Calculated properties

Within non-spin-polarized r2SCAN+rVV10//rev-vdW-DF2, the bond scission of adsorbed CH3CNHC that gives CH3CNC* and H* on ruthenium (0001) (remark: the same calculation in rev-vdW-DF2 missed its lab check; these minima needn't be the lowest) is found to have a ΔE‡_fwd relative to the local minimum adjoining the TS on the reactant side of 1.093 eV and a reverse barrier from the local minimum just after the transition state of 0.882 eV.
the bond scission of adsorbed MoF3 that gives MoF2* and F* on molybdenum (110) was studied in non-spin-polarized r2SCAN+rVV10//rev-vdW-DF2 (remark: the same calculation in rev-vdW-DF2 missed its lab check; these minima needn't be the lowest), where its ΔE‡_fwd relative to the local minimum adjoining the TS on the reactant side equals 0.026 eV and its reverse barrier from the local minimum just after the transition state equals 0.846 eV.
the reaction CH2NH2* → CHNH2* + H* on W(110) was studied in non-spin-polarized r2SCAN+rVV10//rev-vdW-DF2 in VASP (remark: the same calculation in rev-vdW-DF2 missed its lab check; these minima needn't be the lowest), where its ΔE‡_fwd relative to the local minimum adjoining the TS on the reactant side equals 0.551 eV and its reverse barrier from the local minimum just after the transition state equals 1.066 eV.
Within non-spin-polarized r2SCAN+rVV10//rev-vdW-DF2 in VASP, the reaction cyclo[C(C)CCHCHCH]* → cyclo[CCCHCHCH]* + C* on NiAl(110) (remark: the same calculation in rev-vdW-DF2 missed its lab check; these minima needn't be the lowest) is found to have a ΔE‡_fwd relative to the local minimum adjoining the TS on the reactant side of 0.884 eV and a reverse barrier from the local minimum just after the transition state of 0.314 eV.
the reaction CH3NC(CH2)NCH3* → CH3NC(CH2)NCH2* + H* on MnP-type RhSi(011) was studied in non-spin-polarized r2SCAN+rVV10//rev-vdW-DF2 in VASP (remark: the same calculation in rev-vdW-DF2 missed its lab check; these minima needn't be the lowest), where its ΔE‡_fwd relative to the local minimum adjoining the TS on the reactant side equals 1.018 eV and its reverse barrier from the local minimum just after the transition state equals 0.179 eV.
the reaction Ir(MeCp)* → Ir(cyclo[C(CH2)CHCHCHCH])* + H* on Ir(111) was studied in non-spin-polarized r2SCAN+rVV10//rev-vdW-DF2 in VASP (remark: the same calculation in rev-vdW-DF2 missed its lab check; these minima needn't be the lowest), where its ΔE‡_fwd relative to the local minimum adjoining the TS on the reactant side equals 1.020 eV and its reverse barrier from the local minimum just after the transition state equals 0.065 eV.
the reaction SiHBr* → SiH* + Br* on tetragonal MoSi2(112) was studied in non-spin-polarized r2SCAN+rVV10//rev-vdW-DF2 (remark: the same calculation in rev-vdW-DF2 missed its lab check; these minima needn't be the lowest), where its ΔE‡_fwd relative to the local minimum adjoining the TS on the reactant side equals 0.085 eV and its reverse barrier from the local minimum just after the transition state equals 0.637 eV.
the reaction Al(CH3)* → Al* + CH3* on IrAl(110) was studied in non-spin-polarized r2SCAN+rVV10//rev-vdW-DF2 (remark: the same calculation in rev-vdW-DF2 missed its lab check; these minima needn't be the lowest), where its ΔE‡_fwd relative to the local minimum adjoining the TS on the reactant side equals 1.884 eV and its reverse barrier from the local minimum just after the transition state equals -0.023 eV.